First-principles data

V_O near the interface of HfO2/SiO2 on Si0.75Ge0.25(001) pseudomorphically strained to Si, 0.3 Å into the Si0.75Ge0.25 from interface 1, the upper (001) face of Si0.75Ge0.25 against SiO2, total charge 0, reaction: among the atoms of Si-Si + HCl, a step that breaks Si-Si and O-H and forms Si-H and Si-H; r2SCAN + harmonic transition-state theory (remark: one path at one site in one model; a more direct path may be much lower; only H's modes are counted; no tunnelling; not checked against measurements); kinetic isotope effect on the forward rate, hydrogen over deuterium (at 125 °C): 3.5; kinetic isotope effect on the forward rate, hydrogen over deuterium (at 400 °C): 2.1
Si-centred dangling bond with O₂Si back-bonds near the interface of SiO2 grown on Si(110), 1.4 Å into the amorphous SiO2 from interface 1, total charge 0, reaction: Si• + NH3 → Si-NH2 + H; r2SCAN + harmonic transition-state theory (remark: one path at one site in one model; the released atom ends up bonded, not free; an end point may not be fully relaxed; more than one step, with one saddle converged; only H's modes are counted; no tunnelling; not checked against measurements); kinetic isotope effect on the forward rate, hydrogen over deuterium (at 125 °C): 1.5; kinetic isotope effect on the forward rate, hydrogen over deuterium (at 400 °C): 1.4
an O vacancy near the interface of amorphous SiO2 on amorphous InGaZnO4 (model 2), 3.4 Å into the amorphous InGaZnO4 from interface 2, total charge +1, reaction: H in the O vacancy → the vacancy + H on a nearby anion; r2SCAN + harmonic transition-state theory (remark: one path at one site in one model; an end point may not be fully relaxed; only H's modes are counted; no tunnelling; not checked against measurements); kinetic isotope effect on the forward rate, hydrogen over deuterium (at 125 °C): 1.7; kinetic isotope effect on the forward rate, hydrogen over deuterium (at 400 °C): 1.5; kinetic isotope effect on the reverse rate, hydrogen over deuterium (at 125 °C): 5.8; kinetic isotope effect on the reverse rate, hydrogen over deuterium (at 400 °C): 2.9
trivalent silicon defect bonded to three carbon atoms near the interface of SiO2 on the polar faces of 4H-SiC, 0.8 Å into the 4H-SiC from interface 1, the Si face, (0001), of 4H-SiC against SiO2, total charge +1, reaction: Si-H + H on an anion → bare Si + H2; r2SCAN + harmonic transition-state theory (remark: one path at one site in one model; the H2 is bound to the site; only H's modes are counted; no tunnelling; the same calculation in HSE06 missed its lab check); kinetic isotope effect on the forward rate, hydrogen over deuterium (at 125 °C): 5.3; kinetic isotope effect on the forward rate, hydrogen over deuterium (at 400 °C): 2.8; kinetic isotope effect on the reverse rate, hydrogen over deuterium (at 125 °C): 2.5; kinetic isotope effect on the reverse rate, hydrogen over deuterium (at 400 °C): 2.0
dangling bond on a Ga atom back-bonded to two As and one O, near the interface between Al2O3 and GaAs(001) terminated by Ga, 0.5 Å into the GaAs from interface 2, the lower cation-terminated (001) face of GaAs against Al2O3, total charge 0, reaction: Ga-H → bare Ga + H on a nearby anion; r2SCAN + harmonic transition-state theory (remark: one path at one site in one model; only H's modes are counted; no tunnelling; not checked against measurements); kinetic isotope effect on the forward rate, hydrogen over deuterium (at 125 °C): 2.1; kinetic isotope effect on the forward rate, hydrogen over deuterium (at 400 °C): 1.7
near-interface oxygen vacancy in a-HfO2/a-InGa3Zn2O8, 5.8 Å into the amorphous HfO2 from interface 1, total charge +2, reaction: H in the O vacancy + H on a nearby anion → the vacancy + H2; r2SCAN + harmonic transition-state theory (remark: one path at one site in one model; only H's modes are counted; no tunnelling; not checked against measurements); kinetic isotope effect on the forward rate, hydrogen over deuterium (at 125 °C): 3.3; kinetic isotope effect on the forward rate, hydrogen over deuterium (at 400 °C): 2.2; kinetic isotope effect on the reverse rate, hydrogen over deuterium (at 125 °C): 2.7; kinetic isotope effect on the reverse rate, hydrogen over deuterium (at 400 °C): 2.2
N vacancy near the interface of SiO2 deposited on the polar faces of Al0.25Ga0.75N, 1.3 Å into the Al0.25Ga0.75N from interface 1, the metal face, (0001), of Al0.25Ga0.75N against SiO2, total charge +1, reaction: the N vacancy + H2 → 2 H on its cations; r2SCAN + harmonic transition-state theory (remark: one path at one site in one model; only H's modes are counted; no tunnelling; not checked against measurements); kinetic isotope effect on the forward rate, hydrogen over deuterium (at 125 °C): 2.2; kinetic isotope effect on the forward rate, hydrogen over deuterium (at 400 °C): 2.1; kinetic isotope effect on the reverse rate, hydrogen over deuterium (at 125 °C): 1.3; kinetic isotope effect on the reverse rate, hydrogen over deuterium (at 400 °C): 1.4
O vacancy near the interface of HfO2/SiO2 on Si(001), 0.3 Å into the Si from interface 1, the upper (001) face of Si against SiO2, total charge 0, reaction: Si-Si + H2O → Si-OH + H-Si; r2SCAN + harmonic transition-state theory (remark: one path at one site in one model; only H's modes are counted; no tunnelling; not checked against measurements); kinetic isotope effect on the forward rate, hydrogen over deuterium (at 125 °C): 4.3; kinetic isotope effect on the forward rate, hydrogen over deuterium (at 400 °C): 2.4; kinetic isotope effect on the reverse rate, hydrogen over deuterium (at 125 °C): 1.9; kinetic isotope effect on the reverse rate, hydrogen over deuterium (at 400 °C): 1.6